{"compound": "carborundum (SiC)", "space_group": "Amm2, no. 38", "system": "neutral vacancy on the carbon sublattice (V_C) (next to 2 C), biaxially strained by +3% in the ordered crystal's own (001) plane, supercell of 32 atoms, silicon-rich", "method": "PET-OMAD-S (machine-learned potential)", "E_f [eV]": 2.22}
{"compound": "Sc2O2Se", "space_group": "I4/mmm, no. 139", "method": "HSE06+D3(BJ)-ATM", "computed widest gap in the density of states around EF [eV]": 1.960, "computed energy gap between occupied and unoccupied states [eV]": 1.960}